Task: estimate the PET-OMat-S (machine-learned potential) result for LiAuSn₂ (space group No. 164) (remark: without LO-TO splitting).
Answer: top zone-centre optical mode 353 1/cm

Task: estimate the MACE-MPA-0 (machine-learned potential) result for the neutral Laᵢ defect in L12 LaSn₃ (space group No. 221) (32-atom supercell, La-rich conditions).
Answer: defect formation energy 0.35 eV